Simulation summary

[r2SCAN] diffusion of the pair of substitutional F and a vacancy on N sites along the (10-12) twin boundary in WC-type TaN (remark: not checked against measurements): migration barrier along [1-210] = 3.35 eV, migration barrier along [10-1-1] = 5.13 eV, lowest activation energy for migration along the boundary minus that in the bulk = -0.56 eV, migration barrier in the easiest direction minus the bulk's, plus the segregation energy = -5.77 eV